{"formula": "a-HfO2 slab with 6.7 surface OH per nm²", "case": "reaction O-H* + Hf(NMe2)4 → O-Hf(NMe2)3* + HNMe2 (Hf(NMe2)4 = tetrakis(dimethylamido)hafnium) at a full inhibitor layer of (3-aminopropyl)triethoxysilane (bound by APTES + H* → SiC7H18NO2* + C2H6O; 1.7 per nm²), lateral cell area: 1.19 nm²", "xc": "ωB97M-V//r2SCAN+rVV10", "remark": "not checked against measurements; one patch of a glass that a learned potential made", "energy of the adsorbed products relative to the separated reactants [eV]": -0.36}